DFT results

amorphous indium gallium zinc oxide with an atomic ratio of In:Ga:Zn = 2:3:1, Ga atom (with a share of the trapped electrons; neighbours O at 1.94, 1.97 and 2.03 Å; nearest metal In at 2.80 Å; 4.64 Å from the defect) at interstitial H (charge -1; as a hydroxyl; nearest metals Zn at 2.4 Å, Zn at 2.5 Å, In at 2.6 Å, Ga at 2.9 Å and Ga at 3.3 Å)
functional: HSE06 ΔSCF on r2SCAN geometries
remark: not checked against measurements; a learned potential made the glass; metals trap two of the electrons, and in HSE06 such forms are almost never as stable as charge +1; includes a lasting rearrangement of the glass; without the cell's charged background, about 0.2 eV higher per unit of positive charge
Ga 2p core-level shift (CLS) from the mean Ga binding energy in the pristine film: 0.13 eV